First-principles data

Task: estimate the optB88-vdW//rev-vdW-DF2 result for CH2 adsorbed on Rh(111) precovered with 2.5 Me-amd per nm² (1.57 nm² cell, Me-amd: N,N'-dimethylacetamidinate) (remark: the same calculation in rev-vdW-DF2 missed its lab check on clean surfaces).
Answer: formation energy relative to CH₄(g) and H₂(g) 0.82 eV